Task: estimate the PET-OMat-S (machine-learned potential) result for Sc$_8$Ag$_4$ZnCd$_3$ (space group Fmm2).
Answer: shear modulus (Hill average) 31.08 GPa, Young's modulus (Hill average) 81.51 GPa, highest zone-centre vibration of the computed cell 215.5 cm⁻¹, energy of mixing from Sc2AgZn and Sc2AgCd in the Pmma structure 6.313 meV/atom, Poisson's ratio (Hill average) 0.311 and longitudinal speed of sound in a polycrystal 4.373 km/s

Q: What does PET-OMat-S (machine-learned potential) give for Cs$_2$GeBrCl$_4$I (space group I4mm)?
A: The shear modulus (Hill average) is 4.23 GPa, the Young's modulus (Hill average) is 10.78 GPa, the elastic constant C11 is 17.44 GPa, the elastic constant C12 is 4.47 GPa, the elastic constant C13 is 5.26 GPa and the elastic constant C33 is 9.64 GPa.

Task: estimate the DFT-PBEsol result for CsYCdBr$_6$ (space group P312).
Answer: shear modulus (Hill average) 4.36 GPa, Young's modulus (Hill average) 11.71 GPa, elastic constant C11 23.44 GPa, elastic constant C12 11.98 GPa and elastic constant C13 9.61 GPa

Q: What does DFT-PBEsol give for Cu$_2$GeO$_3$ (space group Cc)?
A: The shear modulus (Hill average) is 22.59 GPa, the Young's modulus (Hill average) is 61.54 GPa, the Poisson's ratio (Hill average) is 0.362, the longitudinal speed of sound in a polycrystal is 4.319 km/s, the transverse speed of sound in a polycrystal is 2.007 km/s and the elastic Debye temperature is 292.1 K.

Q: What does MACE-MPA-0 (machine-learned potential) give for CaPdPtAu$_4$ (space group I$\bar{4}$m2)?
A: The shear modulus (Hill average) is 28.02 GPa, the Young's modulus (Hill average) is 77.42 GPa, the highest zone-centre vibration of the computed cell is 182.7 cm⁻¹, the energy of mixing from CaPd2Au4 and CaPt2Au4 in the I4/mmm structure is -0.586 meV/atom, the Poisson's ratio (Hill average) is 0.382 and the longitudinal speed of sound in a polycrystal is 3.234 km/s.

Q: What does DFT (r2SCAN) give for AgInZrTe3 (space group P21/m)?
A: The shear modulus (Hill average) is 14.73 GPa, the Young's modulus (Hill average) is 37.71 GPa, the Poisson's ratio (Hill average) is 0.280, the longitudinal speed of sound in a polycrystal is 2.744 km/s and the transverse speed of sound in a polycrystal is 1.517 km/s.

Q: What does MACE-MPA-0 (machine-learned potential) give for Ba$_2$Sn$_3$O$_8$ (space group C2/m)?
A: The shear modulus (Hill average) is 34.03 GPa, the Young's modulus (Hill average) is 90.87 GPa, the Poisson's ratio (Hill average) is 0.335, the longitudinal speed of sound in a polycrystal is 4.874 km/s, the transverse speed of sound in a polycrystal is 2.426 km/s and the elastic Debye temperature is 316.7 K.

Task: estimate the PET-OMat-S (machine-learned potential) result for Ti3Rh2NiGaAl2 (space group Amm2).
Answer: shear modulus (Hill average) 63.09 GPa, Young's modulus (Hill average) 165.5 GPa and Poisson's ratio (Hill average) 0.312

Task: estimate the MACE-MPA-0 (machine-learned potential) result for Mn$_3$Sn$_2$ (space group R$\bar{3}$m) (remark: not the ground state).
Answer: shear modulus (Hill average) 42.63 GPa, Young's modulus (Hill average) 99.78 GPa, elastic constant C11 124.6 GPa, elastic constant C12 35.22 GPa, elastic constant C13 5.78 GPa and elastic constant C33 115.1 GPa

Q: What does EAM (force field) give for MgPtPd$_4$ (space group Cmmm)?
A: The shear modulus (Hill average) is 36.00 GPa, the Young's modulus (Hill average) is 100.2 GPa, the Poisson's ratio (Hill average) is 0.391, the longitudinal speed of sound in a polycrystal is 4.180 km/s, the transverse speed of sound in a polycrystal is 1.768 km/s and the elastic Debye temperature is 238.7 K.

Task: estimate the PET-OMAD-S (machine-learned potential) result for Ag2SiTe3 (space group P21/c).
Answer: shear modulus (Hill average) 13.19 GPa, Young's modulus (Hill average) 34.98 GPa, Poisson's ratio (Hill average) 0.326, longitudinal speed of sound in a polycrystal 2.859 km/s, transverse speed of sound in a polycrystal 1.452 km/s and elastic Debye temperature 160.1 K

Task: estimate the SevenNet-l3i5 (machine-learned potential) result for MgCo4Sn6 (space group I-42m).
Answer: shear modulus (Hill average) 29.71 GPa, Young's modulus (Hill average) 80.05 GPa, elastic constant C11 129.0 GPa, elastic constant C12 53.34 GPa, elastic constant C13 72.27 GPa and elastic constant C33 137.6 GPa